Computed values

crystal  space group  system  functional  volume [Å³ per atom]
TiNbVN3  C2/c  -  MACE-MPA-0 (machine-learned potential)  9.7
LaScBr4Cl2  Pm  uniaxial strain ∥ [001]: +0.75%  r²SCAN  32.0
NbMoRuCo  Pmmm  -  GGA-PBE  14.4
ordered Hf0.5Ti0.5O2  I-4m2  -  GGA-PBEsol  12.6